DFT results

| Crystal | Symmetry | System | Theory | Remark | Result |
|---|---|---|---|---|---|
| WRh2Co | - | (100) film, about 8 Å thick ({0001} on the underlying hexagonal axes) | PBEsol | - | density of electronic states g(E) within roughly 0.2 eV on either side of the Fermi level 0.897 states/eV per atom; spin polarisation of the electronic states near the Fermi level -20.43 %; maximum spin magnetic moment on a single atom 0.965 μB |
| orthorhombic AgInBi | Immm, No. 71 | - | PBEsol | - | density of electronic states g(E) within roughly 0.2 eV on either side of the Fermi level 0.408 states/eV per atom |
| hexagonal YbCdSn | P-62m, No. 189 | (10-10) slab, slab thickness = 12.9 Å | r2SCAN | doubtful | density of electronic states g(E) within roughly 0.2 eV on either side of the Fermi level 3.079 states/eV per atom |
| orthorhombic GeSi3C3Sn | Amm2, No. 38 | (010) slab, slab thickness = 13.8 Å | optPBE-vdW | doubtful | density of electronic states g(E) within roughly 0.2 eV on either side of the Fermi level 0.277 states/eV per atom |